DFT results

IrCo2Ag (R-3m), substitutional Ni on the Co site (next to 9 Co and 3 Ir), x_Ni = 25%
functional: PBEsol
lattice constant a: 2.657 Å
lattice constant c: 51.27 Å
mean distance from the doped site to its 12 nearest neighbours: 2.577 Å
change in volume per atom: 0.101 %